1. copper aluminum telluride (Cu$_3$AlTe$_4$) (#121): DFT (PBEsol) near-Fermi-level density of states (DOS, window half-width ≈ 0.4 eV) 0.535 states/eV per atom
2. ZrNi2Sn (P63/mmc), (11-20) surface, 10.6 Å film: MACE-MPA-0 (machine-learned potential) surface formation energy 1.6 J/m2
3. AuBrGaI$_3$ (#1): rev-vdW-DF2 mean atomic volume 37 Å³/atom
4. SiSn$_2$Sr$_6$ (#189), (10-10) surface plane, 7.5 Å thick film: DFT (PBEsol) surface formation energy 0.7 J/m2
5. intermetallic TaMnRuGa (#216), (110) surface plane, 4.3 Å thick film: HSE06 hybrid DFT calculated band gap 0.0 eV
6. ClScSe, neutral Sc vacancy defect in a sheet, calculated in a cell of 36 atoms: r2SCAN meta-GGA vertical distance between the top and bottom atoms 5.782 Å, average nearest-neighbor outward relaxation at the defect site 0.203 Å, largest atomic shift in the host crystal 0.802 Å
7. intermetallic HfZrZn$_4$, (100) slab, ~8 Å thick ({11-20} of the parent hexagonal lattice): vdW-DF3-opt2 WF 4.7 eV
8. OSiTi$_3$ (#63), substitutional N impurity at the O site, 1 in every 6 substituted: HSE06 hybrid DFT (remark: doubtful: it includes the strain energy of another functional's geometry) energy of substitution 1.4 eV